DFT results

Compound, Case, Method, Remark, Result
amorphous SiO2 with 4.1 OH per 100 Å² of surface, "reaction O-H* + Ta(NtBu)(NMe2)3 → O-Ta(NHtBu)(NMe2)3* (Ta(NtBu)(NMe2)3 = (tert-butylimido)tris(dimethylamido)tantalum) at a full inhibitor layer of (dimethylamino)trimethylsilane (bound by SiMe3(NMe2) + H* → SiC3H9* + C2H7N; 2.8 per nm²), 1.45 nm² of surface per supercell", optB88-vdW//r2SCAN+rVV10, not checked against measurements; one patch of a glass that a learned potential made; the slab has a lower form, transition-state energy (relative to the separated reactants) 1.44 eV; activation barrier (from the adsorbed state) 2.37 eV; reaction energy (from the separated reactants to the adsorbed products) 0.91 eV
amorphous Al2O3 with 7.2 OH per nm², "reaction O-[C5H10F3Si]* + MoCl5 → O-MoCl4* + [C5H10F3Si]Cl at a full inhibitor layer of (dimethylamino)dimethyl(3,3,3-trifluoropropyl)silane (bound by SiMe2(C2H4CF3)(NMe2) + H* → SiC5H10F3* + C2H7N; 1.8 per nm²), 1.11 nm² cell", HSE06-D3(BJ)//r2SCAN+rVV10, not checked against measurements; a higher saddle may lie on the way; an unconfirmed saddle; one patch of a glass that a learned potential made; other bonds change too; the slab has a lower form, transition-state energy (relative to the separated reactants) 0.34 eV; activation barrier (from the adsorbed state) 1.23 eV
pristine W(110), "reaction HfCp(NMe2)3 → C11H22HfN3* + H* (by C-H scission; HfCp(NMe2)3 = (cyclopentadienyl)tris(dimethylamido)hafnium) at a full inhibitor layer of butyltrihydroxysilane (bound by Si(nBu)(OH)3 → SiC4H11O3* + ½ H2; 5.4 per nm²), less one molecule per cell,, 1.48 nm² of surface per supercell", rev-vdW-DF2//r2SCAN+rVV10, "not checked against measurements; from a constrained structure, not a true saddle; the reference layer relaxed to a lower form", "transition-state energy (relative to the separated reactants) 5.72 eV; activation barrier (from the adsorbed state) 6.39 eV; shift of the transition-state energy by the inhibitor (inhibited less uninhibited surface, each at its best site) 8.38 eV"
pristine Cu(111), "reaction RuO4 → RuO3* + O* at a full inhibitor layer of isopropanol (bound by iPrOH → C3H7O* + ½ H2; 3.4 per nm²), 1.48 nm² of surface per supercell", rev-vdW-DF2//r2SCAN+rVV10, "not checked against measurements; the inhibitors move aside, over an unknown barrier", "transition-state energy (relative to the separated reactants) -1.70 eV; activation barrier (from the adsorbed state) 0.88 eV; shift of the transition-state energy by the inhibitor (inhibited less uninhibited surface, each at its best site) 0.09 eV; reaction energy (from the separated reactants to the adsorbed products) -2.34 eV"
amorphous MoO3 with 4.1 OH/nm² (model of the native oxide on Mo), "reaction O-[C4H12NSi]* + MoO2Cl2 → O-MoO2Cl* + [C4H12NSi]Cl at a full inhibitor layer of bis(dimethylamino)dimethylsilane (bound by SiMe2(NMe2)2 + H* → SiC4H12N* + C2H7N; 2.0 per nm²), less one molecule per cell,, 1.46 nm² of surface per supercell", r2SCAN+rVV10, not checked against measurements; one patch of a glass that a learned potential made, transition-state energy (relative to the separated reactants) 0.67 eV; activation barrier (from the adsorbed state) 1.43 eV; reaction energy (from the separated reactants to the adsorbed products) -0.23 eV; reaction energy (from the separated reactants to the separated products) 0.69 eV
bare Ru(0001), "reaction [C9H21NO3Si]H* + Ru(EtCp)2 → [C9H21NO3Si]Ru(EtCp)* + EtCpH (Ru(EtCp)2 = bis(ethylcyclopentadienyl)ruthenium) at a full inhibitor layer of (3-aminopropyl)triethoxysilane (bound by APTES → SiC9H22NO3* + ½ H2; 1.3 per nm²), 1.57 nm² cell", r2SCAN+rVV10, "not checked against measurements; from a constrained structure, not a true saddle", transition-state energy (relative to the separated reactants) 1.93 eV; activation barrier (from the adsorbed state) 2.91 eV
bare TiN(100), "reaction [C2H3O2]* + RuCpEt(CO)2 → [C2H3O2]Ru(C5H5)Et(CO)* + CO (RuCpEt(CO)2 = dicarbonyl(cyclopentadienyl)(ethyl)ruthenium) at a full inhibitor layer of acetic acid (bound by AcOH → C2H3O2* + ½ H2; 5.6 per nm²), 1.78 nm² cell", rev-vdW-DF2//r2SCAN+rVV10, "not checked against measurements; from a constrained structure, not a true saddle", transition-state energy (relative to the separated reactants) 4.97 eV; activation barrier (from the adsorbed state) 5.34 eV
Cu2O(100) with 5.6 bridging OH per nm² (a model of copper's native oxide), "reaction O-[C6H11]* + HfCl4 → O-HfCl3* + [C6H11]Cl at a full inhibitor layer of 3-hexyne (bound by hexyne + H* → C6H11*; 2.8 per nm²), 1.43 nm² cell", HSE06-D3(BJ)//r2SCAN+rVV10, not checked against measurements; a higher saddle may lie on the way; an unconfirmed saddle, transition-state energy (relative to the separated reactants) 2.14 eV; activation barrier (from the adsorbed state) 3.53 eV
amorphous HfO2 with 6.7 OH per 100 Å² of surface, "reaction O-H* + HfCpCl3 → O-Hf(C5H5)Cl2* + HCl (HfCpCl3 = trichloro(cyclopentadienyl)hafnium) at a full inhibitor layer of butanethiol (bound by BuSH + OH* → C4H9S* + H2O; 3.3 per nm²), less one molecule per cell,, 1.19 nm² of surface per supercell", HSE06-D3(BJ)//r2SCAN+rVV10, not checked against measurements; one patch of a glass that a learned potential made, "transition-state energy (relative to the separated reactants) -0.67 eV; activation barrier (from the adsorbed state) 1.00 eV; shift of the transition-state energy by the inhibitor (inhibited less uninhibited surface, each at its best site) 0.74 eV; reaction energy (from the separated reactants to the adsorbed products) -0.99 eV; reaction energy (from the separated reactants to the separated products) -0.68 eV"
"Ge(100)-(2×1) with two H per dimer, one on each dimer atom", "reaction Ge-H* + MoCl5 → Ge-MoCl4* + HCl, 1.28 nm² of surface per supercell", HSE06-D3(BJ)//r2SCAN+rVV10, r2SCAN+rVV10 missed its lab check on barriers, transition-state energy (relative to the separated reactants) -0.62 eV
"NH2/NH-terminated amorphous Si3N4 (4.3 NH2/nm², 4.3 NH/nm²)", "reaction C8H18O3P* + H2 → OctPO3H2 + H* at a full inhibitor layer of octylphosphonic acid (bound by OctPO3H2 + NH2* → PC8H18O3* + NH3; 4.3 per nm²), 1.16 nm² of surface per supercell", r2SCAN+rVV10, this method missed its lab check on layers' densities and losses; its edge-sharing tetrahedra may be unusually reactive; one patch of a glass that a learned potential made; the slab has a lower form, transition-state energy (relative to the separated reactants) 2.60 eV; largest barrier from a minimum on the path itself 2.35 eV; reaction energy (from the separated reactants to the adsorbed products) 1.05 eV; reaction energy (from the separated reactants to the separated products) 3.25 eV; desorption energy of the gaseous product 2.20 eV
hydroxylated monoclinic ZrO2(-111) with 4.5 bridging OH nm⁻², "reaction O-H* + Zr(NMe2)4 → O-Zr(NMe2)3* + HNMe2 (Zr(NMe2)4 = tetrakis(dimethylamido)zirconium) at a full inhibitor layer of butanethiol (bound by BuSH + OH* → C4H9S* + H2O; 3.0 per nm²), 1.33 nm² of surface per supercell", optB88-vdW//r2SCAN+rVV10, not checked against measurements; an unconfirmed saddle; other bonds change too; the true top may be higher, "transition-state energy (relative to the separated reactants) -1.16 eV; shift of the transition-state energy by the inhibitor (inhibited less uninhibited surface, each at its best site) 1.18 eV"